A neutral iridium-site vacancy (V_Ir) (site 2 of 2) in a sheet of BiIr2NbS8 (36-atom cell, from the pure elements) was studied in DFT-PBEsol, where its formation energy E_f equals 3.90 eV.
Within DFT (LDA), a neutral oxygen-site vacancy (V_O) (next to 4 Al) in Al4SnO8 [C2/m] (39-atom cell, from the pure elements) (remark: doubtful: it includes the strain energy of another functional's geometry) is found to have a formation energy E_f of 7.20 eV.
Within DFT-PBEsol, a neutral thallium-site vacancy (V_Tl) (7-fold site) in Tl3Cl2I [P-6m2] (24-atom cell, from the pure elements) is found to have a formation energy E_f of 1.81 eV.
Neutral antisite germanium on the silicon sublattice (Ge_Si) in Ge7Si [Amm2] (32-atom cell, Ge-rich) was studied in LAK (remark: doubtful: it includes the strain energy of another functional's geometry), where its formation energy E_f equals 0.22 eV.
Within DFT-PBE, a neutral scandium-site vacancy (V_Sc) in Sc2InN3 [I4/mmm] (30-atom cell, from the pure elements) is found to have a formation energy E_f of 8.75 eV.
Within PBE+D3(BJ), a neutral magnesium-site vacancy (V_Mg) in MgAl2SiO6 [P-3m1] (40-atom cell, from the pure elements) is found to have a formation energy E_f of 9.26 eV.
Within DFT (LDA), a neutral tantalum-site vacancy (V_Ta) in TaMoN2 [P-3m1] (36-atom cell, from the pure elements) is found to have a formation energy E_f of 1.99 eV.
A neutral nitrogen-site vacancy (V_N) (site 1 of 4) in GeSi2N4 [P21/m] (28-atom cell, from the pure elements) was studied in DFT (LDA) (remark: doubtful: it includes the strain energy of another functional's geometry), where its formation energy E_f equals 5.16 eV.
Within DFT-PBEsol, neutral antisite titanium on the hafnium sublattice (Ti_Hf) (site 3 of 4) in Hf4TiC2N3 [Cm] (30-atom cell, from the pure elements) is found to have a formation energy E_f of 0.28 eV.
A neutral Ga-on-Sb antisite (site 1 of 3) in Ga2Al2AsSb3 [Pm] (32-atom cell, from the pure elements) was studied in DFT-PBEsol (remark: doubtful), where its formation energy E_f equals 1.51 eV.
Within DFT-PBE, a neutral aluminum self-interstitial (Al_i) in GaAl3B2N6 [Cm] (36-atom cell, from the pure elements) is found to have a formation energy E_f of 2.08 eV.
Within DFT-r2SCAN, a neutral hafnium-site vacancy (V_Hf) (site 1 of 2) in Hf4ZrN5 [R-3m] (40-atom cell, from the pure elements) (remark: doubtful: it includes the strain energy of another functional's geometry) is found to have a formation energy E_f of 1.89 eV.
Within WC, neutral antisite tin on the silicon sublattice (Sn_Si) (next to 4 Sn) in Sn2SiGe3 [P3m1] (36-atom cell, from the pure elements) (remark: doubtful: it includes the strain energy of another functional's geometry) is found to have a formation energy E_f of 0.13 eV.
Within SevenNet-l3i5 (machine-learned potential), neutral antisite platinum on the sulfur sublattice (Pt_S) (site 2 of 4) in Pt4S4Se3Te [P1] (24-atom cell, from the pure elements) (remark: doubtful: it includes the strain energy of another functional's geometry) is found to have a formation energy E_f of 0.85 eV.
Within SevenNet-l3i5 (machine-learned potential), a neutral germanium self-interstitial (Ge_i) in SiGe3O8 [C2] (24-atom cell, from the pure elements) is found to have a formation energy E_f of 1.22 eV.
Within PBE+D3(BJ), a neutral boron self-interstitial (B_i) in B2AsSb [R3m] (28-atom cell, from the pure elements) (remark: doubtful: it includes the strain energy of another functional's geometry) is found to have a formation energy E_f of 3.23 eV.
Within PET-OMat-S (machine-learned potential), a neutral sulfur self-interstitial (S_i) in Cd3S2Se [P3m1] (36-atom cell, from the pure elements) is found to have a formation energy E_f of 1.39 eV.
Within DFT-r2SCAN, a neutral Al vacancy in wurtzite AlAs [P63mc] (36-atom cell, As-rich) is found to have a formation energy E_f of 3.23 eV.
Within DFT (LDA), a neutral germanium-site vacancy (V_Ge) in ZrGeO4 [I41/a] (24-atom cell, from the pure elements) (remark: doubtful: it includes the strain energy of another functional's geometry) is found to have a formation energy E_f of 11.49 eV.
Neutral antisite niobium on the molybdenum sublattice (Nb_Mo) in NbMoSe4 [P-6m2] (24-atom cell, from the pure elements) was studied in DFT-PBEsol (remark: doubtful: it includes the strain energy of another functional's geometry), where its formation energy E_f equals -0.60 eV.
Within PBE+D3(BJ), a neutral oxygen-site vacancy (V_O) in SiO2 [P3121] (27-atom cell, Si-rich) (remark: doubtful: it includes the strain energy of another functional's geometry) is found to have a formation energy E_f of 1.17 eV.
Neutral antisite germanium on the carbon sublattice (Ge_C) (site 1 of 3) in Ge2Si7C3 [Cm] (36-atom cell, from the pure elements) was studied in DFT (LDA) (remark: doubtful: it includes the strain energy of another functional's geometry), where its formation energy E_f equals -1.23 eV.
Within PET-OMat-S (machine-learned potential), the neutral nitrogen interstitial (N_i) in theta-Al2Cu [I4/mcm] (24-atom cell, Al-rich) is found to have a formation energy E_f of -1.42 eV.
Within DFT-PBE, a neutral cadmium-site vacancy (V_Cd) (site 1 of 3) in CdZnSSe [P3m1] (36-atom cell, from the pure elements) is found to have a formation energy E_f of 2.80 eV.